DFT results

Formula	Space group	System	observed	Method	Remark	Heat of formation [eV atom⁻¹]
Eu₂CuAu₃Pb₄	C222	-	-	PBEsol	-	-0.23
Cd5HgSe4Te2	P3m1	-	-	SOGGA	-	-0.38
TiLi	P4/nmm	-	-	PBEsol	-	0.11
ZrHfSiGe	Pmmm	-	-	r2SCAN	-	-0.53
Fe₆Al₂N	P4/mmm	-	-	r2SCAN	doubtful	-0.15
AgIn	R3̄m	-	-	r2SCAN	-	0.02
Ca₂CoCuO₄	Immm	ordering with Immm symmetry, 100% of pairs unlike	-	PBEsol	-	-1.75
MgZn4S4Te	I-4m2	-	-	r2SCAN	-	-0.99
Hg₂Pb₃S₃Se₂	Imm2	-	-	PBEsol	-	-0.33
full-Heusler TiFe₂Ge	-	-	-	SevenNet-0 (machine-learned potential)	-	-0.52
CoPtNi₄Al₈	P2/m	-	-	MACE-MPA-0 (machine-learned potential)	-	-0.64
AuPF6	F-43m	-	-	SevenNet-0 (machine-learned potential)	-	-1.91
TaRhCo₂	P4/mmm	-	-	PBEsol	-	-0.37
Nb₅Ir₄Pd	P4/mmm	-	-	PET-MAD-S 1.6 (machine-learned potential)	-	-0.53
Ta₄Re	I4/m	-	-	r2SCAN	-	-0.24
C₁₀H₃₄N₄Na₂O₂₂P₄	P1̄	-	-	LDA	doubtful: it includes the strain energy of another functional's geometry	-1.14
Fe2P-type Pd₂Ge	-	-	-	r2SCAN	-	-0.53
C₂₆H₁₂F₆P₂S₄	P1̄	-	-	rVV10	-	-0.27
LaSH	P6̄m2	-	-	LDA	-	-1.74
Y3Hg4Al2	C2/m	-	-	r2SCAN	-	-0.55
Ca₄ZnCu₅Ga₂	Amm2	-	-	PET-OMAD-S (machine-learned potential)	-	-0.25
Fe₂PtAl₃	P4/mmm	-	-	r2SCAN	-	-0.45
MoIr	R3̄m	-	-	r2SCAN	-	-0.12
LiLaPd	P6̄2m	-	-	r2SCAN	-	-0.57
SrYKSe₃	Cmcm	-	-	PET-OMAD-S (machine-learned potential)	doubtful: the cell's symmetry or starting geometry may have kept it from a lower structure	-1.59
Rb2KNaCu2P2	Pm	-	-	PBEsol	-	-0.28
dimolybdenum nitride	P3̄1m	-	Mo2N (phase not stated): formation enthalpy -19.5 kcal/mol (298 K)	OFR2	-	-0.40
Pb₄ZnS₅	I4	-	-	LAK	doubtful: the cell isn't fully relaxed	-0.76
NbPt₂Se₅Te	P3m1	-	-	r²SCAN+rVV10	-	-0.53
Ti₃Pt₄Bi₄	I4̄2m	-	-	WC	doubtful: it includes the strain energy of another functional's geometry	-0.51
Mg₄RhHg₂Ag	R3̄m	-	-	r2SCAN	-	-0.29
HfRuGe	Ima2	-	-	r2SCAN	-	-0.82